| formula | case | method | remark | result |
|---|---|---|---|---|
| an O vacancy with added 2 H near the interface of amorphous Al2O3 on amorphous InGaZn4O7 | 6.4 Å into the amorphous InGaZn4O7 from interface 1 | r²SCAN | one site in one model; one charge is only metastable; the passivant doesn't stay bonded at the defect; a nearby site is lower; a lower state of another sort isn't counted; includes a wider rearrangement of the stack; the same calculation in HSE06 missed its lab check | (+2/+1) charge transition level above the VBM of amorphous InGaZn4O7 2.68 eV |
| an O vacancy near the interface of amorphous HfO2 on amorphous InGaZn4O7 | 0.6 Å into the amorphous InGaZn4O7 from interface 1, at a site bonded to 1 Ga + 1 Hf + 1 Zn | HSE | one site in one model; one charge is only metastable; the glass itself may hold the carrier; not converged with the cell's size; this method missed its lab check | (+1/0) charge transition level above the VBM of amorphous InGaZn4O7 2.52 eV; conduction band minimum of amorphous InGaZn4O7 minus the (+1/0) charge transition level -0.05 eV; (+1/0) charge transition level above the VBM of amorphous HfO2 2.23 eV; conduction band minimum of amorphous HfO2 minus the (+1/0) charge transition level 3.33 eV |